First-principles data

[HSE06] B-for-Si substitution at the Ag/Si interface, Ag(111) on Si(111), 1.95×10¹⁴ per cm² (remark: a nearly equal site gives another shift; an idealized interface; the same calculation in r2SCAN failed its lab check): E_seg (from bulk Si) = -0.45 eV, change in n-type Schottky barrier height (doped − undoped) = -0.10 eV